Formula; Symmetry; System; Theory; Calculated bandgap [eV]; experiment
CdZn5S5Se; P3m1, No. 156; -; HLE17; 2.45; -
NbW8; I4/mmm, No. 139; -; OFR2; 0.00; -
RuIn3; P42/mnm, No. 136; under biaxial strain of +0.75% in the (110) plane; HSE06 hybrid DFT; 0.57; -
LaTiO3; P63/mmc, No. 194; -; PBEsol+DMFT; 0.00; LaTiO3 (orthorhombic perovskite, Pbnm, Pnma): band gap = 0.2 eV